Calculated properties

At the r²SCAN on HSE06 geometries level, the B-B pair (B_{Mg}–B_{Mg}) in rock-salt MgO (charge +1, spin 1/2, about C2 symmetry, nucleus: O with 6 Mg at 2.01 to 2.15 Å, 4.04 Å from the atom with the most spin, mean of 2 alike) (remark: this charge is never the stable one) shows a quadrupole coupling eQVzz/h of ¹⁷O of -0.34 MHz and a net spin on the atom (in its Voronoi cell) of 0.002 electrons.
According to ωB97M-V/SMD//B3LYP-D4, the H₂O₂ + Cd(OH)(TeH)(H₂O)₂ reaction yielding H₂O + Cd(OH)(OTeH)(H₂O)₂ in water (undissociated molecules at 1 mol/L in pure water, no explicit solvent) (remark: checked against only a few measurements) has a Gibbs energy of reaction at 25 °C of -150.2 kJ/mol and an electronic energy of reaction of -167.5 kJ/mol.
According to r²SCAN+rVV10, an O atom (bonded to C; one of 3 alike) of intact adsorbed Co(CO)3(NO) on pristine copper (111) substrate (coverage 1.14 per nm²) has a bond length O-C of 1.15 Å and a height above the adsorbate-free surface's top heavy atom of 3.0 Å.
According to r²SCAN-D4/SMD//B3LYP-D4, aqueous-phase scission of the tantalum–oxygen bond in TaO(OH)₂-OTaO(OH)₂ (a molecular model for Ta₂O₅) by H₃PO₄ (6 further explicit waters, etchant at 1 mol/L, a path on which the metal first binds the new group) (remark: this method missed its lab check; includes the metal's uptake of water; the metal may hold too few waters; forms with a further bridge, which can be much lower, were left out) has a Gibbs energy of the reactant complex relative to the separated reactants (25 °C) of -116.9 kJ/mol, a Gibbs energy of the first transition state relative to the separated reactants (Ta-O forms, 25 °C) of -76.8 kJ/mol, a Gibbs energy of the first intermediate relative to the separated reactants (with the bond whole and a new group other than water on the metal, 25 °C) of -137.2 kJ/mol, a Gibbs energy of the second intermediate relative to the separated reactants (with the bond whole and a new group other than water on the metal, 25 °C) of -104.6 kJ/mol, a Gibbs energy of the third intermediate relative to the separated reactants (with the bond whole and a new group other than water on the metal, 25 °C) of -85.1 kJ/mol and a Gibbs energy of the fourth transition state relative to the separated reactants (Ta-O breaks, 25 °C) of -72.8 kJ/mol.
According to PBEsol ΔSCF on r²SCAN geometries, the Te-Be pair (Te_{As}–Be_{Ga}) in CuAu-I ordered In₀.₅Ga₀.₅As (P4̄m2) (In and Ga in alternate (001) planes (the real alloy is mostly random), charge 0, atom: In with 3 As at 2.60 to 2.61 Å and 1 Te at 2.84 Å, 2.8 Å from the defect) (remark: such values missed their lab check, which had only other elements; one k-point can split like atoms by about 0.3 eV) has a core-level In 3d binding-energy shift (relative to the perfect crystal) of 0.19 eV.
According to LAK on r²SCAN geometries, a Zn atom (bonded to 4 O; 3.54 Å from the defect) at two interstitial H from a split H2 (charge 0; as one H on metal and a hydroxyl; the metals nearest to either H are Zn at 1.8 Å, In at 2.0 Å, Zn at 2.5 Å, In at 2.6 Å and In at 2.6 Å) in amorphous indium-zinc oxide (2:1 In:Zn) (remark: such values missed their lab check; a learned potential made the glass) has a quadrupole coupling C_Q of ⁶⁷Zn of 17.9 MHz.
According to LAK on r²SCAN geometries, an O atom (bonded to 3 In; 2.67 Å from the defect) at an O vacancy holding one H (charge -1; as H on metal; the missing O was bonded to 4 In; nearest metals In at 2.1 Å, In at 2.1 Å, In at 2.5 Å, In at 2.6 Å and In at 2.8 Å) in amorphous In-Ga-Zn oxide (In:Ga:Zn = 3:1:1) (remark: such values missed their lab check; a learned potential made the glass; it may ionize in a larger cell; metals trap two of the electrons, and in HSE06 such forms are almost never as stable as charge +1) has a quadrupole coupling C_Q of ¹⁷O of 4.21 MHz.
According to rev-vdW-DF2, atomic O adsorbed on the Al/Cu-terminated (001) surface of η2-CuAl (axis setting b < c < a) (1.23 nm² cell) (remark: not checked against measurements) has a mean formation energy per adsorbate (0.8 per nm², against O2(g)) of -3.71 eV.
At the rev-vdW-DF2 level, the reaction Si3H8* → SiH3SiH2* + SiH3* on Si-terminated tetragonal WSi2(112) precovered with 14.5 Si per nm² (1.24 nm² cell) (remark: not checked against measurements; the surface itself rearranges; the layer rearranges into a lower form than its reference; an adsorbed state may be short-lived; the search may have missed a lower arrangement of the layer) shows a reaction energy (each species adsorbed separately) of -1.43 eV.
According to HSE06, Co substituting for Si (Co_{Si}) in sinoite (Si₂N₂O) (net spin 4 μB at charge -1 and 3 μB at charge -2) (remark: such barriers missed their lab check, and real ones can be far lower) has a classical capture barrier from the configuration-coordinate curves (electron capture at charge -1) of 2.01 eV and a Marcus capture barrier (electron capture at charge -1) of 1.77 eV.
According to r²SCAN, vacancy-mediated migration of Os in hexagonal TaN (P6̄2m) (on Ta's site, paired with a vacancy of Ta) (remark: not checked against measurements; activation energies built on it missed their lab check) has a migration barrier (along [001]) of 3.64 eV, a upper bound on the migration barrier (in all three dimensions) of 5.10 eV and a top of the highest hop in which the guest moves (above the lowest guest-vacancy pair) of 2.29 eV.
At the rev-vdW-DF2 level, the band of the antisymmetric Si-C stretch of CH3 bonded to Si (mixed with the rock of CH3 bonded to Si; 2 modes per cell) at the reacting site before the step SiMe3* → SiMe2* + Me* (earlier: SiMe3(NMe2) dissociates at its bond to NMe2) on pristine Ir(111) slab (1.0 nm² cell) (remark: such values missed their lab check in r2SCAN+rVV10) shows a harmonic wavenumber (intensity-weighted mean) of 647 cm-1.
At the PBEsol on r²SCAN geometries level, one impact of a neutral 25 eV Xe atom on Mo(110) + 0.5 ML O (3-fold hollow, 2×1) (incident along the normal, on a line that passes 0.97 Å from Mo 0.1 Å below the top and 1.70 Å from Mo at the top, slab at 0 K, at the moment of the greatest force on the projectile) (remark: not checked against measurements; one trajectory, not a mean) shows a potential energy (relative to the slab at rest and the projectile far away) of 10.08 eV.
At the RPBE on r²SCAN+rVV10 geometries level, a short-circuited W(110)/wurtzite AlN(0001)/W(110) capacitor (8 cation planes thick, bcc W strained to fit the film, abrupt single-domain model, polarized from bottom to top, with one N vacancy in the layer of cation plane 6 from the bottom, one per 42 Å², neutral cell) (remark: not checked against measurements) shows a vacancy formation energy (relative to N2 at 0 K, uncorrected) of 4.57 eV.
According to HSE06+D3(BJ)//r²SCAN+rVV10, a 2-atom Mg cluster on monolayer MoSe2 (lowest form found, unreacted with the surface) (remark: the same calculation in r2SCAN+rVV10 missed its lab check) has a binding energy per atom against isolated adatoms (positive if bound) of 0.20 eV, an energy to detach one atom as an isolated adatom of 0.40 eV and a binding energy per atom against free atoms (positive if bound) of 0.70 eV.
According to r²SCAN+rVV10, the reaction Hf-O + HBr → Hf-Br + H-O of one molecule with one Hf-O bond in Hf₂Si₂O₅N₂ glass (at one 2.01 Å bond picked for a low transition state, with the attacked Hf bonded to 5 O and 1 N, and the leaving O to 1 Si and 2 Hf at angles of 94° and 162° to the bond, before the molecule comes) (remark: a learned potential made the glass) has a Bader charge of the attacked Hf of 2.63 e and a Bader charge of the leaving O of -1.46 e.
According to ωB97M-V/SMD//B3LYP-D4, the wet-chemical oxidation by aqueous H₂SO₅ of the Si-Si bond of SiH(OH)-Si on a Si(100)-like edge of a 10-atom Si cage cluster passivated with H (3 further explicit waters, etchant at 1 mol/L, its parts already together, multistep oxidation) (remark: this method missed its lab check) has a Gibbs energy of the reactant complex relative to the separated reactants (25 °C) of 17.7 kJ/mol, a Gibbs energy of the first transition state relative to the separated reactants (Si-O forms and 2 H transfers, 25 °C) of 95.1 kJ/mol, a Gibbs energy of the intermediate relative to the separated reactants (adduct, 25 °C) of 90.6 kJ/mol, a Gibbs energy of the second transition state relative to the separated reactants (Si-O forms, Si-Si breaks, O-O breaks and H transfer, 25 °C) of 104.0 kJ/mol and a Gibbs energy of the product complex relative to the separated reactants (25 °C) of -484.8 kJ/mol.
At the PBEsol on r²SCAN geometries level, Hf substituted at the W position in non-crystalline W₅₀Si₂₀N₃₀ (mean over sites) (remark: not checked against measurements; a learned potential made the glass; some hops end in hardly any well; sites were chosen for an easy hop of the host's atom) shows a barrier to hop into a neighbouring W vacancy of 0.83 eV.
At the r²SCAN level, the O-Ga pair (Oᵢ–Ga_{Si}) in 4H-SiC (P6₃mc) (4H polytype, charge 0, Cs symmetry, local vibrational mode: the highest of 2, mainly a stretch of C-O) shows an isotope shift of the harmonic wavenumber (¹⁸O in place of ¹⁶O at the defect's O) of -31.8 cm-1 and an isotope shift of the harmonic wavenumber (¹³C in place of ¹²C at a C 1.36 Å from the defect's O) of -26.1 cm-1.
At the ωB97M-V//r²SCAN+rVV10 level, the etch reaction PbF2(s) + NH3(g) → PbF2(NH3)(g) of bulk solid phase of PbF₂ (Fm-3m) (remark: only r2SCAN+rVV10 has a lab check's verdict) shows an overall reaction energy per atom removed of 1.60 eV.
According to ωB97M-V//ωB97X-D3(BJ), the gas-phase protolysis Ni(tmeda)Cl2 + HN(CH3)2 → Ni(N(CH3)2)(tmeda)Cl + HCl (tmeda: tetramethylethylenediamine) (remark: this method missed its lab check on transition metals' reaction enthalpies) has a reaction enthalpy at 298 K of 149.3 kJ/mol, a Gibbs energy of reaction at 100 °C and 1 bar of 158.1 kJ/mol, a Gibbs energy of reaction at 200 °C and 1 bar of 160.6 kJ/mol, a Gibbs energy of reaction at 300 °C and 1 bar of 163.0 kJ/mol and a Gibbs energy of reaction at 400 °C and 1 bar of 165.4 kJ/mol.
According to transition-state theory on RPBE with r²SCAN+rVV10's prefactor, an isolated Nb adatom at the A step of stepped Al(111) (square microfacet) (remark: the same calculation in r2SCAN+rVV10 missed its lab check on barriers; the adatom is metastable, as it's lower once it enters or rearranges the surface; functionals disagree on its spin) has a rate per path of descending the step by a hop (25 °C) of 2.5e-09 s⁻¹, a rate per path of descending the step by a hop (100 °C) of 5.3e-05 s⁻¹, a rate per path of descending the step by a hop (250 °C) of 4.5 s⁻¹ and a rate per path of descending the step by a hop (400 °C) of 2400 s⁻¹.
According to r²SCAN ΔSCF on r²SCAN+rVV10 geometries, a Hf atom (bonded to 4 Cl, and to Si of the surface) of intact adsorbed HfCl4 on adsorbate-free Si(111) (2×2) surface with adatoms and rest atoms (coverage 0.65 per nm²) (remark: not checked against measurements; the real surface's full reconstruction is left out; partly dissociated, with a bond stretched by over 18%; at best metastable, as a reacted form is lower; less sure, as electrons probably drifted into a level that the hole pulls down; less sure for a transition metal in a compound) has a core-level Hf 4f7/2 binding-energy shift (relative to Hf bonded to 4 Cl in gaseous HfCl4) of -2.55 eV and a final-state (screening) part of the Hf 4f7/2 shift (relative to Hf bonded to 4 Cl in gaseous HfCl4) of -2.28 eV.
According to RPBE//r²SCAN+rVV10, the etch step *NbO + *F → NbOF(g) (the Nb is an adatom, and takes F from the terrace) on Nb(110) with 0.8×10¹⁴ F/cm² on its terrace (1.23 nm² cell) (remark: not checked against measurements; the open-shell product is less sure) has a desorption energy of the gaseous product of 4.07 eV.
At the r²SCAN+rVV10 level, Sb_2 on clean NiAl(110) (lowest form found, unreacted with the surface) (remark: this method missed its lab check) shows a binding energy per atom against isolated adatoms (positive if bound) of 0.04 eV, an energy to detach one atom as an isolated adatom of 0.07 eV and a binding energy per atom against free atoms (positive if bound) of 3.76 eV.
At the r²SCAN ΔSCF level, an O atom (neighbours Ga at 2.00 Å (which has 6 O), In at 2.09 Å (6 O), In at 2.14 Å (6 O), In at 2.24 Å (6 O)) in amorphous In-Ga oxide (In:Ga = 2:1) (defect-free, quenched sample 3) (remark: not checked against measurements; a learned potential made the glass) shows a core-level O 1s binding-energy shift (relative to its element's mean in the defect-free film) of -0.36 eV.
At the ωB97M-V/SMD//B3LYP-D4 level, the aqueous cleavage of the Hf-N bond of Hf(NH2)3-NHHf(NH2)3 (a cluster model of a nitrogen-rich nitride of Hf) by OH⁻ (3 further explicit waters, etchant at 1 mol/L, hydrolysis) (remark: this method missed its lab check; the change with temperature is unreliable; the metal has fewer neighbors than in many solids, so may react far more easily than its film; the metal may hold too few waters; ωB97M-V's barriers on metals are below measured ones; forms with a further bridge, which can be much lower, were left out) shows a Gibbs energy barrier at 80 °C (largest rise from the reactants or any minimum reached first) of 60.7 kJ/mol and a log10 of the Eyring rate per bond in s⁻¹ (80 °C, 1 mol/L of etchant) of 3.9.
According to optB88-vdW//rev-vdW-DF2, CH₃NH* → CH₃N* + H* on Al/Ru-terminated RuAl(110) (remark: not checked against measurements) has a reaction energy (each species adsorbed separately) of -0.75 eV.
According to CCSD(T)//ωB97X-D3(BJ), the gas-phase dissociative electron attachment e⁻ + TaEtCl4 → TaCl4 + C2H5⁻ (remark: not checked against measurements) has a thermochemical threshold energy at 0 K of 2.48 eV.
At the RPBE//rev-vdW-DF2 level, MoCl₄* dissociation to MoCl₃* + Cl* over Si-precovered, Si-terminated Mo₃Si(110) (8.9 adatoms/nm²) (1.35 nm² cell) (remark: no saddle was found on the path) shows an energy of the proposed path's top above the adsorbed reactant of 0.02 eV, an energy of the proposed path's top relative to the gas-phase reactant of -0.50 eV and an energy of the proposed path's top less that on the clean surface, both relative to the gas of 0.75 eV.
At the B3LYP-D4/C-PCM with no outer waters level, [Hf(C₇H₅O₂)(OH)₃(H₂O)₂]⁰(aq) (distorted pentagonal bipyramidal, singlet, ligand bound by 2 carboxyl O; ligand, in any protonation state: benzoate) shows a bond length from Hf to the ligand's carboxyl O of 2.326 Å, a shortest bond length from Hf to hydroxide of 2.012 Å, a longest bond length from Hf to hydroxide of 2.050 Å, a shortest bond length from Hf to water of 2.312 Å and a longest bond length from Hf to water of 2.355 Å.
At the PBE0-D3(BJ) on r²SCAN+rVV10 geometries level, the reaction Te-O + H2O → Te-OH + H-O of one molecule with one Te-O bond in amorphous TeO2 (mean over 3 typical bonds) (remark: the same calculation in r2SCAN+rVV10 missed its lab check on reaction energies; a learned potential made the glass; many such bonds gave no path; at some sites the attacked bond doesn't fully break) shows a reaction energy (from the free gas and the empty glass, negative if favourable) of 0.18 eV.